HISS gives the Ga_{Si}–Zr_{Si} center in alpha-quartz silica [P3221, No. 154] (total magnetic moment 1 μB for q = 0 and 0 μB for q = -1) (remark: the pair isn't bound at some charges; such values missed their lab check) a vertical emission energy if radiative (electron capture at charge 0) of 4.89 eV, a vertical photoionization energy (electron release from charge -1) of 8.21 eV, a vertical emission energy if radiative (hole capture at charge -1) of 0.77 eV and a vertical photoionization energy (hole release from charge 0) of 4.08 eV.
r2SCAN on HSE06 geometries predicts that In on Ga's site next to Li on Ga's site in wurtzite GaN [P63mc] (charge -1, spin 1/2, about Cs symmetry, nucleus: Ga with 4 N at 1.88 to 1.97 Å, 3.85 Å from the atom with the most spin, mean of 2 alike) has a quadrupole coupling eQVzz/h of ⁶⁹Ga of -19.3 MHz and a net spin on the atom (in its Voronoi cell) of -0.001 electrons.